Calculated properties

Within HSE06 on r²SCAN geometries, Hf-substituted InGaZnO4 (R3m, 25% of the Zn sublattice, 3.1×10²¹ cm⁻³) (crystalline, separate Ga and Zn layers, periodic dopants (q = 0), undoped r2SCAN cell, w/o SOC) (remark: this method missed its lab check) is found to have an increase in the optical gap ΔE_g,opt (undoped host, rigid bands, equal electron density) of 2.753 eV, an optical mass m_opt of the unperturbed host bands filled to the same electron concentration of 0.764 m_0 and an unscreened plasma energy of the undoped host in the rigid-band approximation at the same electron concentration of 3.33 eV.